| Crystal | Case | Functional | Remark | net Ni deposition per ALD cycle at 100 °C [atoms/nm²] |
|---|---|---|---|---|
| thermal atomic layer deposition of nickel on Ni(111) from Ni(dmap)2, CH$_3$CH$_2$I and H$_2$ dosed in that order | doses: 10 Pa for 2 s then 100 Pa for 10 s then 100 Pa for 10 s, with 5 s purges, dmap: 1-dimethylamino-2-propoxide | a mean-field microkinetic model on r2SCAN+rVV10//rev-vdW-DF2 (worse than guessing on published processes) | this model missed its lab check; the model has no sink for the precursor's carbon, so any that stays limits growth; no growth of Ni, with solid C favoured; that may be false, as this functional puts deposition too far uphill | 0.00 |